Simulation summary

With r²SCAN+rVV10, we obtain for monoclinic Ag2CdSe3SiTe [Cm, no. 8] an Ag root mean square displacement (1D RMSD) at 298 K of 0.229 Å, a Cd root mean square displacement (1D RMSD) at 298 K of 0.167 Å, a Si root mean square displacement (1D RMSD) at 298 K of 0.114 Å, a Te root mean square displacement (1D RMSD) at 298 K of 0.163 Å and a Se root mean square displacement (1D RMSD) at 298 K of 0.149 Å. Calculations on MnGa2SeS3 [P1] with DFT-r2SCAN yield a Mn root mean square displacement (1D RMSD) at 298 K of 0.114 Å, a Ga root mean square displacement (1D RMSD) at 298 K of 0.102 Å, a Se root mean square displacement (1D RMSD) at 298 K of 0.104 Å and a S root mean square displacement (1D RMSD) at 298 K of 0.105 Å. With DFT-r2SCAN, we obtain for tetragonal CaCu2F8Sr [I-4, no. 82] a Sr root mean square displacement (1D RMSD) at 298 K of 0.095 Å, a Ca root mean square displacement (1D RMSD) at 298 K of 0.095 Å, a Cu root mean square displacement (1D RMSD) at 298 K of 0.110 Å and a F root mean square displacement (1D RMSD) at 298 K of 0.134 Å. With DFT-r2SCAN, we obtain for monoclinic ordered Mg0.5Cd0.5O [Cm, no. 8] a Mg root mean square displacement (1D RMSD) at 298 K of 0.086 Å, a Cd root mean square displacement (1D RMSD) at 298 K of 0.100 Å and an O root mean square displacement (1D RMSD) at 298 K of 0.093 Å. Calculations on monoclinic Ga2SeTe2 [Cc, no. 9] with r²SCAN+rVV10 yield a Ga root mean square displacement (1D RMSD) at 298 K of 0.115 Å, a Te root mean square displacement (1D RMSD) at 298 K of 0.123 Å and a Se root mean square displacement (1D RMSD) at 298 K of 0.110 Å. With DFT-r2SCAN, we obtain for Ca4Ru6O19 [I23] a Ca root mean square displacement (1D RMSD) at 298 K of 0.108 Å, a Ru root mean square displacement (1D RMSD) at 298 K of 0.069 Å and an O root mean square displacement (1D RMSD) at 298 K of 0.091 Å. With DFT-r2SCAN, we obtain for Al(SeO4)F [C2/c] an Al root mean square displacement (1D RMSD) at 298 K of 0.071 Å, a Se root mean square displacement (1D RMSD) at 298 K of 0.065 Å, an O root mean square displacement (1D RMSD) at 298 K of 0.096 Å and a F root mean square displacement (1D RMSD) at 298 K of 0.086 Å. With DFT-r2SCAN, we obtain for monoclinic BaO8P2Pt [C2/m, no. 12] a Ba root mean square displacement (1D RMSD) at 298 K of 0.105 Å, a Pt root mean square displacement (1D RMSD) at 298 K of 0.061 Å, a P root mean square displacement (1D RMSD) at 298 K of 0.068 Å and an O root mean square displacement (1D RMSD) at 298 K of 0.097 Å. With r²SCAN+rVV10, we obtain for orthorhombic Ba2GaInSe5 [Cmc2_1, no. 36] a Ba root mean square displacement (1D RMSD) at 298 K of 0.114 Å, an In root mean square displacement (1D RMSD) at 298 K of 0.127 Å, a Ga root mean square displacement (1D RMSD) at 298 K of 0.114 Å and a Se root mean square displacement (1D RMSD) at 298 K of 0.119 Å. Calculations on rhombohedral As4CdGa4Se [R3m, no. 160] with DFT-r2SCAN yield a Cd root mean square displacement (1D RMSD) at 298 K of 0.132 Å, a Ga root mean square displacement (1D RMSD) at 298 K of 0.097 Å, an As root mean square displacement (1D RMSD) at 298 K of 0.091 Å and a Se root mean square displacement (1D RMSD) at 298 K of 0.113 Å. Calculations on NiCo(TeO3)2 [C2] with r²SCAN+U yield a Ni root mean square displacement (1D RMSD) at 298 K of 0.090 Å, a Co root mean square displacement (1D RMSD) at 298 K of 0.102 Å, a Te root mean square displacement (1D RMSD) at 298 K of 0.096 Å and an O root mean square displacement (1D RMSD) at 298 K of 0.112 Å. With DFT-r2SCAN, we obtain for Cu3MnSe4 [I-42m] a Cu root mean square displacement (1D RMSD) at 298 K of 0.146 Å, a Mn root mean square displacement (1D RMSD) at 298 K of 0.136 Å and a Se root mean square displacement (1D RMSD) at 298 K of 0.132 Å. Calculations on monoclinic Na2S4O6·2H2O [C2, no. 5] with DFT-r2SCAN yield a Na root mean square displacement (1D RMSD) at 298 K of 0.151 Å, a H root mean square displacement (1D RMSD) at 298 K of 0.266 Å, a S root mean square displacement (1D RMSD) at 298 K of 0.142 Å and an O root mean square displacement (1D RMSD) at 298 K of 0.169 Å. With DFT-r2SCAN, we obtain for berlinite (AlPO4) [P3121] an Al root mean square displacement (1D RMSD) at 298 K of 0.082 Å, a P root mean square displacement (1D RMSD) at 298 K of 0.081 Å and an O root mean square displacement (1D RMSD) at 298 K of 0.112 Å. Calculations on Rb3UF7 [Cm] with r²SCAN+U yield a Rb root mean square displacement (1D RMSD) at 298 K of 0.154 Å, a U root mean square displacement (1D RMSD) at 298 K of 0.119 Å and a F root mean square displacement (1D RMSD) at 298 K of 0.169 Å. Calculations on monoclinic Ag2BaGeS2Se2 [C2, no. 5] with r²SCAN+rVV10 yield an Ag root mean square displacement (1D RMSD) at 298 K of 0.170 Å, a Ba root mean square displacement (1D RMSD) at 298 K of 0.116 Å, a Ge root mean square displacement (1D RMSD) at 298 K of 0.101 Å, a Se root mean square displacement (1D RMSD) at 298 K of 0.114 Å and a S root mean square displacement (1D RMSD) at 298 K of 0.116 Å. Calculations on trigonal CaMnO6Ru [P312, no. 149] with r²SCAN+U yield a Ca root mean square displacement (1D RMSD) at 298 K of 0.091 Å, a Mn root mean square displacement (1D RMSD) at 298 K of 0.078 Å, a Ru root mean square displacement (1D RMSD) at 298 K of 0.074 Å and an O root mean square displacement (1D RMSD) at 298 K of 0.090 Å. With DFT-r2SCAN, we obtain for Cs3VO(CO3)(O2)2 [Cm] a Cs root mean square displacement (1D RMSD) at 298 K of 0.162 Å, a V root mean square displacement (1D RMSD) at 298 K of 0.127 Å, a C root mean square displacement (1D RMSD) at 298 K of 0.134 Å and an O root mean square displacement (1D RMSD) at 298 K of 0.157 Å. With r²SCAN+U, we obtain for monoclinic Bi6CoO16S2 [C2, no. 5] a Bi root mean square displacement (1D RMSD) at 298 K of 0.091 Å, a Co root mean square displacement (1D RMSD) at 298 K of 0.113 Å, a S root mean square displacement (1D RMSD) at 298 K of 0.104 Å and an O root mean square displacement (1D RMSD) at 298 K of 0.134 Å. With DFT-r2SCAN, we obtain for monoclinic O7ScSi2Y [C2, no. 5] an Y root mean square displacement (1D RMSD) at 298 K of 0.070 Å, a Sc root mean square displacement (1D RMSD) at 298 K of 0.064 Å, a Si root mean square displacement (1D RMSD) at 298 K of 0.061 Å and an O root mean square displacement (1D RMSD) at 298 K of 0.084 Å. With DFT-r2SCAN, we obtain for monoclinic Li2SeO4·H2O [P2_1, no. 4] a Li root mean square displacement (1D RMSD) at 298 K of 0.130 Å, a H root mean square displacement (1D RMSD) at 298 K of 0.231 Å, a Se root mean square displacement (1D RMSD) at 298 K of 0.101 Å and an O root mean square displacement (1D RMSD) at 298 K of 0.140 Å. With DFT-r2SCAN, we obtain for Ag2GaBS4 [I-4] an Ag root mean square displacement (1D RMSD) at 298 K of 0.153 Å, a Ga root mean square displacement (1D RMSD) at 298 K of 0.096 Å, a B root mean square displacement (1D RMSD) at 298 K of 0.093 Å and a S root mean square displacement (1D RMSD) at 298 K of 0.102 Å. Calculations on rhombohedral CaF6Ru [R-3, no. 148] with DFT-r2SCAN yield a Ca root mean square displacement (1D RMSD) at 298 K of 0.143 Å, a Ru root mean square displacement (1D RMSD) at 298 K of 0.126 Å and a F root mean square displacement (1D RMSD) at 298 K of 0.172 Å. With DFT-r2SCAN, we obtain for Pd3S2 [R32] a Pd root mean square displacement (1D RMSD) at 298 K of 0.089 Å and a S root mean square displacement (1D RMSD) at 298 K of 0.084 Å.